DFT-HSE06 gives an indium-on-phosphorus antisite defect in zinc-blende indium phosphide (F-43m) (charge +3, spin 1/2, about Cs symmetry, nucleus: In with 3 In at 2.87 to 3.06 Å and 2 P at 3.00 to 3.30 Å, part of the defect and with the most spin) (remark: this charge is never the stable one; the isotropic part lacks core polarization) a ¹¹⁵In hyperfine A-tensor eigenvalue with the smallest absolute value of -162 MHz, a principal ¹¹⁵In hyperfine coupling constant of intermediate magnitude of -582 MHz and a largest-magnitude principal component of the indium-115 hyperfine interaction of -612 MHz.
DFT-HSE06 gives a defect pair of indium incorporated on the hafnium sublattice and niobium incorporated on the hafnium sublattice in monoclinic hafnium oxide (charge -1, spin 1/2, about C1 symmetry, nucleus: In with 7 O at 2.12 to 2.39 Å, part of the defect, 3.84 Å from the atom with the most spin) (remark: the isotropic part lacks core polarization) a ¹¹⁵In hyperfine A-tensor eigenvalue with the smallest absolute value of 86.7 MHz, a principal ¹¹⁵In hyperfine coupling constant of intermediate magnitude of 86.9 MHz and a largest-magnitude principal component of the indium-115 hyperfine interaction of 92.4 MHz.
DFT-HSE06 gives a defect pair of magnesium incorporated on the indium sublattice and tin incorporated on the indium sublattice in bixbyite indium oxide (charge +1, spin 1/2, on the In site with 6 O at a mean 2.18 Å and the In site with 6 O at a mean 2.19 Å, about C1 symmetry, nucleus: In with 6 O at 2.13 to 2.27 Å, 4.64 Å from the atom with the most spin) (remark: the isotropic part lacks core polarization) a ¹¹⁵In hyperfine A-tensor eigenvalue with the smallest absolute value of -63.0 MHz, a principal ¹¹⁵In hyperfine coupling constant of intermediate magnitude of -72.8 MHz and a largest-magnitude principal component of the indium-115 hyperfine interaction of -73.4 MHz.